compound & space group & case & method & remark & result \\
\hline
SiNH$_6$F & R3m & - & HSE06+D3 & - & calculated E$_g$ (direct) 6.641 eV \\
Ta2WB2 & P4/mbm & - & PBEsol+SOC & - & electronic density of states near the Fermi level (within about 0.2 eV) 0.188 states/eV per atom \\
TiPdAu & I4mm & - & DFT-PBEsol & - & elastic stiffness coefficient c$_{13}$ 140.0 GPa; elastic stiffness coefficient c$_{33}$ 305.9 GPa; elastic stiffness coefficient c$_{44}$ 79.26 GPa; Hill-averaged Poisson ratio 0.373 \\
AgGa$_4$AlSe$_8$ & P$\bar{4}$2m & - & r²SCAN+SOC & - & E$_{form}$ -0.70 eV/atom \\
CdHgZn$_4$S$_4$Se$_2$ & Cm & - & TM & doubtful & hole conductivity effective mass (directional harmonic mean) 0.307 m_e \\
KRhSe2 & R3m & +3% biaxial strain in the (0001) plane, other dimensions held & DFT-r2SCAN & without LO-TO splitting & maximum zone-center phonon frequency (no LO-TO splitting) 224 cm^-1 \\
Ba$_2$LuPO$_6$ & Fm$\bar{3}$m & (001) biaxial strain, ε$_∥$ = +1.6%, ε$_⊥$ = 0 & DFT-r2SCAN & - & mean distance to the closest neighbouring atom 2.030 Å; minimum distance from Ba to its nearest neighbors 2.848 Å; maximum distance from Ba to its first-shell neighbors 2.870 Å \\
cubic Li$_3$Sb & - & (001) in-plane biaxial strain of +1% & PBEsol on HSE06 bands + spin-orbit coupling & - & direction-averaged μ$_e$ at 300 K 140.0 cm² V⁻¹ s⁻¹; electron mobility (strain-plane average, 300 K) 164.9 cm² V⁻¹ s⁻¹; electron drift mobility at 300 K, perpendicular to the strain plane 90.02 cm² V⁻¹ s⁻¹ \\
LiAlS$_2$O$_8$ & C2/m & - & SevenNet-0+D3(BJ) (machine-learned potential) & - & lowest zone-center optical phonon frequency (negative if imaginary) 130.3 cm^-1 \\
MgCdGe$_2$As$_4$ & I$\bar{4}$ & P = 1 GPa & DFT-HSE06 & - & lattice parameter along the a axis 5.946 Å; c 11.14 Å; crystallographic density D$_x$ 4.907 g/cm^3; mean distance to the closest neighbouring atom 2.477 Å; minimum distance from As to its nearest neighbors 2.429 Å; maximum distance from As to its first-shell neighbors 2.642 Å \\
Pt$_8$NiPd & P4/m & (001) in-plane biaxial strain of +0.8% & EAM (force field) & - & V/N 14.6 Å^3/atom \\
Pd$_2$CuAl$_3$ & P4/mmm & - & WC & - & electronic density of states near the Fermi level (within about 0.2 eV) 0.275 states/eV per atom \\